Simulation summary

We ran LAK on ScGa$_{2}$AlO$_{6}$ in Cm, #8 ((100) biaxial strain, ε$_{∥}$ = +1.5%, ε$_{⊥}$ = 0) (remark: doubtful) and found that its harmonic average of the effective mass of holes over crystal directions is 2.685 m_e.
We ran DFT-PBEsol on CrTaC$_{2}$ in R-3m, #166 (spin-polarized, FM) and found that its mean atomic volume is 9.8 Å^3/atom.
We ran DFT-PBEsol on SnGe2O6 in C2 (-2% biaxial strain in the (010) plane) and found that its average electron effective mass is 0.37 m_e.
When SrCaRu$_{2}$O$_{6}$ in I-42m, #121 is calculated with DFT-PBE, the cell length a is 5.494 Å, the lattice constant c is 8.003 Å, the theoretical density is 5.854 g/cm^3 and the ⟨d$_{NN}$⟩ is 2.097 Å.